First-principles data

Within ωB97X-D3(BJ), an intermediate of the gas-phase reaction RuO4 + Si(NH2)3 → RuO3 + Si(O)(NH2)3 (doublet, with both the old and the new bonds; second reactant: a molecular model of a K centre, which is a threefold Si with an unpaired electron; surface modeled: silicon nitride) is found to have an entropy at 298 K and 1 bar relative to the separated reactants of -133.9 J/(mol K), a total Hirshfeld charge on the first reactant's atoms of -0.25 e and a net spin population on the first reactant's atoms of 0.98.
2L MoSSe (SMoSe–SeMoS, AbA BcB stacking) (stacking order: bottom → top, anions: uppercase, applied field: D/ε0 out of plane, positive direction: up, geometry: fixed) was studied in r²SCAN+rVV10 (remark: not checked against measurements), where its out-of-plane electronic polarizability per area over ε0 (slope of the potential step against the field) equals 10.66 Å.
Within scalar-relativistic PBE0, an isolated pair of neutral In and I atoms (lowest electronic state found, relative to the separate atoms) (remark: not checked against measurements) is found to have an interaction energy (2.4 Å apart) of -2.914 eV.
one F atom replacing one O atom in amorphous In-Ga-Zn oxide (In:Ga:Zn atomic ratio 1:2:1) (O site originally coordinated by Ga (1.85 Å), Zn (1.94 Å) and In (2.27 Å)) was studied in HSE06 (remark: a learned potential made the glass; not checked against measurements; one site in one model), where its transition level below conduction band (+1/-1) equals -0.65 eV.